Computed values

With rev-vdW-DF2, we obtain for the reaction SiCl3CH3* → SiCl2CH3* + Cl* on Ru/Si-terminated CsCl-type RuSi(110) (remark: this method missed its lab check; DFT didn't follow the whole path) an activation barrier relative to the adsorbed reactant of 0.65 eV and an E_TS relative to the gas-phase reactant of 0.18 eV. Calculations on an In atom (bonded to 5 O; to 6 O without the defect; 2.49 Å from the defect) at an O vacancy holding two H (charge 0; as two H on metals; the missing O was bonded to 3 In and 1 Zn; nearest metals Zn at 2.1 Å, In at 2.2 Å, In at 2.3 Å, In at 2.5 Å and Zn at 3.1 Å) in amorphous In-Ga-Zn oxide (In:Ga:Zn = 4:2:3) with LAK on r2SCAN geometries (remark: such values missed their lab check, which had only other elements; a learned potential made the glass) yield a ¹¹⁵In nuclear quadrupole coupling constant (C_Q) of 347 MHz. With transition-state theory on r2SCAN+rVV10, we obtain for the reaction [C4H9S]* + MoOCl4 → Cl* + [C4H9S]MoOCl3* at a full inhibitor layer of butanethiol (bound by BuSH → C4H9S* + ½ H2; 5.6 per nm²), less one molecule per cell, on clean TiN(100) (surface cell area 1.78 nm², p = 10 Pa) (remark: not checked against measurements; from a constrained structure, not a true saddle; the adsorbed precursor is ionized, so this holds only at about one per cell; the reference layer relaxed to a lower form; the top may be a constrained point on the way into the layer; with estimated vibrations) a log10 of the prefactor of the reaction from the adsorbed state in s⁻¹ at 400 °C of 12.2 and a log10 of the rate constant from the adsorbed state in s⁻¹ at 400 °C of 8.7. With HISS, we obtain for interstitial C in wurtzite AlN (P63mc) (net spin 1 μB at charge -1 and 0 μB at charge -2, in a metastable form at charge -2) (remark: such values missed their lab check) a PL FWHM (0 K, hole capture, initial charge -2) of 0.58 eV.